When a (110)-oriented Mg4ZnSn3 surface (#123) (9.1 Å film) is calculated with r²SCAN, the work function Φ is 3.74 eV.
When the (101) surface of Mg4Pt5Al (P4/mmm) (8.6 Å film) is calculated with GGA-PBEsol, the work function Φ is 4.15 eV.
When a (10-10)-oriented Y6GaAs2 surface (#189) (6.8 Å film) is calculated with r²SCAN, the work function Φ is 2.94 eV.
We ran SOGGA on a (001)-oriented SrMg2Rh surface (#63) (8.0 Å film) and found that its work function Φ is 3.44 eV.
When a (10-11)-oriented Sc4IrCo2 surface (#166) (11.2 Å film) is calculated with optPBE-vdW, the work function Φ is 3.13 eV.
When the (11-20) surface of SrAgBi (R-3m) (5.0 Å film) is calculated with BLYP, the work function Φ is 2.62 eV.
When a (010)-oriented TiTaMo3 surface (#42) (6.8 Å film) is calculated with GGA-PBEsol, the work function Φ is 4.81 eV.
When a sheet of HfZr2Se2Te4 (Cm) (2 layers) is calculated with rVV10, the work function Φ is 4.99 eV.